1. orthorhombic K2PdI2Br4 in Imm2, #44: HSE06 with spin-orbit coupling HSE06 conduction-band-edge Rashba constant 0.16 eV Å, fraction of the CBM spin texture along a single axis (HSE06) 96 %, overall uniaxial spin fraction at the conduction band minimum in HSE06 60 %, ΔE_valley (VBM, HSE06) 0.000 meV, HSE06+SOC band gap indirectness (E_dir − E_g) 0.19 eV